First-principles data

r2SCAN gives CoOsSiP7 (#7) a bulk modulus of 144 GPa.
r²SCAN+U predicts that Mg4Fe7V(SO4)8F8 (P-1) has a shear modulus of 38 GPa and a Young's modulus of 97 GPa.
r2SCAN predicts that Li8Th3ZrTe12 (#3) has a calculated band gap of 1.53 eV.
HSE06 predicts that In2Ti2O7 (Fd-3m) has a calculated band gap of 2.03 eV.